{"compound": "rhombohedral intermetallic Sc4Zr5", "space_group": "R-3m", "system": "(10-17) surface plane", "method": "r2SCAN", "γ_surf [J/m2]": 1.53}
{"compound": "monoclinic strontium lead copper oxide SrPbCu4O4", "space_group": "P21/c", "method": "r2SCAN+U", "shear modulus [GPa]": 15, "Young's modulus [GPa]": 42}